Calculated properties

formula & space group & system & theory & remark & result \\
\hline
am-Ga$_{2}$O$_{3}$ & - & Ga atom (bonded to 4 O; 2.01 Å from the defect) at an O vacancy (charge +2; the missing O was bonded to 3 Ga; nearest metals Ga at 1.9 Å, Ga at 2.0 Å, Ga at 2.1 Å, Ga at 2.7 Å and Ga at 2.9 Å) & r2SCAN & such values missed their lab check; a learned potential made the glass & C_Q(⁷¹Ga) 8.0 MHz; quadrupolar asymmetry 0.78 \\
aluminum & Fm$\bar{3}$m & suspended (111)-oriented film, 0.69 nm in thickness,, number of atomic layers N = 3 & PBEsol on rescaled r²SCAN geometries & not checked against measurements & formation energy per atom relative to the parent bulk crystal at 0 K 0.272 eV per atom; energy relative to bulk, normalised to the nominal surface area (T = 0 K) 0.94 J m-2 \\
aqueous cleavage of the B-N bond of B(NH2)(OH)-NHB(NH2)2 (a cluster model of boron nitride) by acid hydrolysis with H3O⁺ & - & 3 additional explicit water molecules, 1 M etchant, associative mechanism & LC-ωPBE-D3(BJ)/SMD//B3LYP-D4 & this method missed its lab check; the change with temperature is unreliable; probably overstates the barrier, as another protonated group would leave first & log₁₀(k$_{TST}$/s⁻¹) per bond (80 °C, [etchant] = 1 M) 5.7; log₁₀(k$_{TST}$/s⁻¹) per bond (160 °C, [etchant] = 1 M) 7.0 \\
amorphous WO$_{3}$ with 4.1 OH/nm² (model of the native oxide on W) & - & reaction O-H* + Hf(OtBu)4 → O-Hf(OtBu)3* + tBuOH (Hf(OtBu)4 = tetrakis(tert-butoxo)hafnium), 10 Pa gas pressure, 1.46 nm² cell & transition-state theory on r²SCAN+rVV10 & this method missed its lab check on sticking probabilities; an upper limit; no saddle was found; one patch of a glass that a learned potential made & log10 of the reaction probability at 250 °C 0.0 \\
Si(100)-(2×1), with one F on each dimer atom & - & etch step (*Si)2(*SiF)SiF + HF(g) → (*Si)2SiF2 + *SiHF (HF breaking the Si-Si dimer bond; doped with P; P in place of a subsurface Si, two bonds from the site), 1.18 nm² cell & RPBE//r²SCAN+rVV10 & not checked against measurements; a state is metallic, and so sensitive to the k-mesh & pre-reaction adsorption energy (negative = favorable) -0.01 eV \\
defect complex V_O + 2 H near the heterointerface of an amorphous HfO$_{2}$ film on amorphous InGa$_{3}$Zn$_{2}$O$_{8}$ & - & depth in a-HfO$_{2}$ = 5.8 Å, relative to interface 1 & HISS & one site in one model; a lower structure may be missing; the passivant doesn't stay bonded at the defect; not checked against measurements & passivation reaction energy referenced to H$_{2}$ molecules, with the Fermi level at mid-gap of amorphous InGa$_{3}$Zn$_{2}$O$_{8}$ (negative = exothermic) -3.95 eV \\
W(CH3C(CH2)(CH3)N)((CH3)3CN) adsorbed on W(110) & - & - & rev-vdW-DF2 & a ligand is bound by another atom than usual & length of the W–N bond in the adsorbed state 2.05 Å; longest intra-adsorbate C-N bond length 1.51 Å; length of the W–C bond in the adsorbed state 2.49 Å; longest intra-adsorbate W-H bond length 2.13 Å \\
bare m-HfO$_{2}$(001) + 8.5 HCl(ads)/nm² in a rearranged geometry & - & removal of one surface atom as H2O(g), in-plane supercell area: 1.05 nm2 & HSE06//r²SCAN+rVV10 & not checked against measurements; a rebuilt layer, which a real surface needn't reach; an upper bound & E$_{removal}$ (easiest site found, any ligands from the surface) 2.10 eV \\
a-SiO$_{2}$ with a surface OH coverage of 4.1 per nm² & - & reaction O-H* + Ru(PhEt)(Et-chd) → O-Ru(PhEt)(Et-chd·H)* (Ru(PhEt)(Et-chd) = (1-ethyl-1,4-cyclohexadiene)(ethylbenzene)ruthenium) at a full inhibitor layer of (dimethylamino)trimethylsilane (bound by SiMe3(NMe2) + H* → SiC3H9* + C2H7N; 2.8 per nm²), 1.45 nm² periodic slab model & r²SCAN+rVV10 & not checked against measurements; a higher saddle may lie on the way; a spectator ligand has slipped on or left its metal; an unconfirmed saddle; crowded by its periodic images; one patch of a glass that a learned potential made; the slab has a lower form & energy barrier with respect to the adsorbed state 3.60 eV \\
the I2 stacking fault on (0001) in a random wurtzite Ga0.75Sc0.25N alloy & - & without segregation & PBEsol on r²SCAN geometries & the same calculation in r2SCAN missed its lab check & fault energy 180 mJ/m² \\
wurtzite Al$_{0.75}$Sc$_{0.25}$N doped with 8.33% B on the cation sites & - & (0001) film, equibiaxial strain +3%, one SQS realization, cell contents Al$_{32}$Sc$_{12}$B$_{4}$N$_{48}$ & LDA & the same calculation in r2SCAN+rVV10 missed its lab check & piezoelectric coupling coefficient k$_{t}$^2 38.6 % \\
wurtzite zinc oxide & - & Zn-site As (As$_{\mathrm{Zn}}$), charge +3, atom: Zn with 4 O at 1.92 to 2.24 Å, 3.4 Å from the defect & HSE06 ΔSCF on r²SCAN geometries & such values missed their lab check, which had only other elements & Zn 2p BE shift vs. pristine crystal 1.58 eV \\
the gas-phase reaction GaMe2Et → GaMe2 + Et & - & - & a collision-limit estimate on CCSD(T)//PBE0-D3(BJ) & not checked against measurements & log10 k$_{∞}$ (s⁻¹), upper bound, 200 °C -14.0; log10 k$_{∞}$ (s⁻¹), upper bound, 300 °C -8.2; log10 k$_{∞}$ (s⁻¹), upper bound, 400 °C -4.1 \\
bixbyite indium oxide & - & vacancy on the O sublattice (V$_{\mathrm{O}}$), charge +1, spin 1/2, about C1 symmetry, nucleus: O with 4 In at 2.15 to 2.28 Å, 2.15 Å from the atom with the most spin & DD-PBE0 on HSE06 geometries & probably depends on the cell's size & isotropic ¹⁷O hyperfine constant A$_{iso}$ -72.1 MHz; axial component of the ¹⁷O hyperfine tensor, (A∥ − A$_{iso}$)/2 -5.56 MHz; Voronoi spin population of the atom 0.049 electrons \\
aqueous cleavage of the Si-O bond of Si(OH)2-O in the ring Si(OH)2O(Si(OH)2O) (a cluster model of strained SiO2) by acid hydrolysis with H3O⁺ & - & 3 additional explicit water molecules, 1 M etchant, associative mechanism & PBE0-D3(BJ)/SMD//B3LYP-D4 & this method missed its lab check; probably too high, as the hydronium must stay beside the bond & reactant-complex free energy at 25 °C, referenced to the free reactants 25.9 kJ mol⁻¹; Gibbs free energy change at 25 °C from the separated reactants to transition state 1 (Si-O bond-forming step) 36.8 kJ mol⁻¹; relative Gibbs energy of the intermediate adduct (25 °C, separated reactants taken as zero) 35.8 kJ mol⁻¹; Gibbs free energy change from the separated reactants to the product complex at 25 °C -56.9 kJ mol⁻¹ \\
W in place of one Mo atom 0.7 Å below the Mo(111) surface & - & - & rev-vdW-DF2 & - & W height above the topmost atoms of the clean surface -0.73 Å; off-site relaxation distance of tungsten 0.00 Å; closest tungsten–molybdenum contact distance 2.63 Å; net Bader charge of W -0.21 e; maximum host-atom displacement Δr$_{max}$ 0.01 Å \\
interstitial O in amorphous In-Ga oxide (In:Ga = 2:1) & - & at a site where it rests at charge 0 as a peroxide ion, with O bonded to In at 2.14 Å, In at 2.15 Å, and O bonded to In at 2.27 Å, In at 2.28 Å, In at 2.63 Å, Fermi level at the conduction band minimum, against ½O2 & r2SCAN & a learned potential made the glass; not checked against measurements, and a related check on crystals missed; a single hole may be bound too weakly; one site in one model; a lower form of another sort isn't counted & defect formation energy, q = -1 0.46 eV \\
InGaZnO$_{4}$ (amorphous, low density, 5.53 g/cm³) & - & In atom (bonded to 6 O; to 5 O without the defect; 2.68 Å from the defect) at interstitial H (charge +1; as a hydroxyl; nearest metals In at 2.6 Å, In at 2.6 Å, In at 2.7 Å, Ga at 2.8 Å and Ga at 2.8 Å) & r2SCAN & not checked against measurements; a learned potential made the glass; includes a lasting rearrangement of the glass; without the cell's charged background, about 0.2 eV higher per unit of positive charge; with the core hole its sign may differ & initial-state contribution to the In 1s binding energy shift from the average over In atoms in the defect-free film 0.05 eV; In 1s BE shift (initial state only, same atom, defective minus pristine) 0.02 eV \\
adsorbed CF on β-Si$_{3}$N$_{4}$(0001) with surface densities of 6.0 nm⁻² NH$_{2}$ and 6.0 nm⁻² NH & - & non-dissociative adsorption, θ = 0.67 nm⁻² & RPBE-D3//r²SCAN+rVV10 & not checked against measurements; at best metastable, as a reacted form is lower in r2SCAN+rVV10 & E$_{ad}$ (negative values indicate attraction to the surface) -1.06 eV \\
step in which adsorbed AlH(CH3)2Cl and adsorbed RhCl2 react to give adsorbed Al(CH3)2Cl and adsorbed RhHCl2 on Al/Rh-terminated RhAl(110) & - & - & harmonic transition-state theory on rev-vdW-DF2 & this method missed its lab check on barriers; a bond is so stretched that an adsorbate may be little more than its pieces; close to its periodic image, so may depend on the cell's size; only an estimate, as no saddle converged; further bonds break past the saddle & log10 of the forward rate constant in s⁻¹ at 200 °C, per site at unit coverages 5.5; log10 of the forward rate constant in s⁻¹ at 300 °C, per site at unit coverages 6.9; log10 of the forward rate constant in s⁻¹ at 400 °C, per site at unit coverages 7.8 \\
Si2N2O & Cmc21 & O on N's site next to a vacancy of Si, charge +1 & r2SCAN & such values missed their lab check & ΔE$_{B}$(N 1s) w.r.t. perfect bulk (initial-state approx., 1 atom, 1.2 Å from defect center) 6.48 eV; initial-state O 1s ΔBE referenced to the defect-free host (1 atom, distance to defect center 1.8 Å, algebraic minimum over 2 nonequivalent sites at that distance) 0.74 eV; O 1s BE shift vs. defect-free bulk in the initial-state approximation (single atom 1.8 Å from the defect centre, higher-valued of 2 environments at this distance) 3.30 eV; ΔE$_{B}$(N 1s) w.r.t. perfect bulk (initial-state approx., 1 atom, 1.9 Å from defect center) 4.19 eV; ΔE$_{B}$(N 1s) w.r.t. perfect bulk (initial-state approx., 1 atom, 2.8 Å from defect center) 0.70 eV; ΔE$_{B}$(O 1s) w.r.t. perfect bulk (initial-state approx., 1 atom, 3.2 Å from defect center) 0.45 eV \\
monoclinic (P21/c) HfO2 with Sn on 6.25% of the cation sites and uncompensated vacancies on 1.56% of the O sites & - & stress-free, one quasi-random Hf30Sn2O63 cell & PBEsol & not checked against measurements & energy difference from the polar Pca2_1 phase, E − E(Pca2_1) -47.2 meV per formula unit \\
clean GaSb(110) & - & reaction Al (adatom) + Ga (top layer) → Al (top layer) + Ga (adatom) (an adatom's exchange into the top layer), 1.58 nm² cell & RPBE//r²SCAN+rVV10 & not checked against measurements & Δ$_{r}$E -0.42 eV \\
an N dangling bond (backed by three Ga) near the interface of SiO2 on the polar faces of GaN & - & 0.8 Å into the GaN from interface 2, the N face, (000-1), of GaN against SiO2, total charge 0, reaction: N• + H2 → N-H + H & HSE06 & one path at one site in one model; not checked against measurements & reverse energy barrier 0.76 eV \\
S-doped GaAs (F-43m, 8.1×10²⁰ cm⁻³, 3.7% of As sites substituted) & - & neutral dopants arranged periodically, fixed undoped r2SCAN cell, without spin-orbit interaction & TASK on r²SCAN geometries & not checked against measurements & free-electron-to-donor ratio n/N$_{D}$ 1 \\
[Ca(OH)(H$_{2}$O)$_{6}$]⁺(aq) & - & capped trigonal prismatic, singlet & B3LYP-D4/C-PCM with no outer waters & - & highest vibrational wavenumber in the harmonic approximation 3850 cm⁻¹ \\
loss of one O atom from adsorbed CH$_{3}$N(CH$_{3}$)CH$_{2}$C(CH$_{3}$)(O)O to the Cu(111) surface, leaving CH$_{3}$N(CH$_{3}$)CH$_{2}$C(CH$_{3}$)O* and O* & - & - & harmonic transition-state theory on r²SCAN+rVV10//rev-vdW-DF2 & the same calculation in rev-vdW-DF2 missed its lab check on barriers; a lower minimum than the products' lies just after the saddle & log10 of the backward rate constant in site⁻¹ s⁻¹ at 300 °C and unit coverages 12.5 \\
diamond (carbon) & - & substitutional Be atom (Be$_{\mathrm{C}}$), most stable configuration of each charge state & DD-r²SCAN & - & relaxation volume (charge state -2, electron reservoir at the VBM) 4.1 Å³; relaxation volume in charge state -2 with the Fermi level at the conduction band minimum 2.3 Å³; strain derivative of the defect formation energy, dE_f/dε, for biaxial tension in the (001) plane, q = -2, E$_{F}$ at the VBM -212 meV/%; strain derivative of the defect formation energy under uniaxial tension along [110], charge state -2, Fermi level at the VBM -105 meV/% \\
amorphous In-Ga-Zn oxide (In:Ga:Zn = 1:2:1) & - & O atom (bonded to 2 In, 1 Ga and 1 Zn; 2.72 Å from the defect) at an O vacancy holding one H (charge -1; as H on metal; the missing O was bonded to 3 In and 1 Ga; nearest metals Ga at 2.3 Å, In at 2.3 Å, In at 2.4 Å, In at 2.5 Å and Zn at 3.1 Å) & HSE06 on r²SCAN geometries & such values missed their lab check; a learned potential made the glass; it may ionize in a larger cell; metals trap two of the electrons, and in HSE06 such forms are almost never as stable as charge +1; includes a lasting rearrangement of the glass & ¹⁷O quadrupolar coupling constant C_Q 1.86 MHz \\
amorphous HfF$_{4}$ (a-HfF$_{4}$) & - & reaction Hf* + 4 F* + 4 HI(g) → Hf vacancy + HfI4(g) + 4 HF(g) at a top Hf atom (originally bonded to 6 F), in-plane supercell area: 1.39 nm2 & rev-vdW-DF2//r²SCAN+rVV10 & r2SCAN+rVV10 missed its lab check on which materials etch; one site of one small amorphous model & ΔE$_{rxn}$ per atom removed (overall reaction) 3.66 eV \\
ZrRhGa & P$\bar{6}$2m & r²SCAN geometry & PBEsol & - & ballistic conductance per unit area across the (0001) plane 0.560 ×10¹⁵ S/m²; ballistic conductance per unit area across the (10$\bar{1}$0) plane 0.311 ×10¹⁵ S/m²; ballistic conductance per unit area across the (11$\bar{2}$0) plane 0.315 ×10¹⁵ S/m²; ballistic conductance per unit area across the (10$\bar{1}$1) plane 0.519 ×10¹⁵ S/m² \\
wz-AlN:Ca,Si with 16.7% Ca and 16.7% Si as percentages of all cation sites & - & 0 GPa, Al$_{32}$Ca$_{8}$Si$_{8}$N$_{48}$ quasirandom supercell, single configuration, one polar domain & PBEsol & not checked against measurements & stiffness tensor element c$_{11}$ 294 GPa; stiffness tensor element c$_{12}$ 125 GPa; stiffness tensor element c$_{13}$ 101 GPa; stiffness tensor element c$_{33}$ 276 GPa; stiffness tensor element c$_{44}$ 85 GPa \\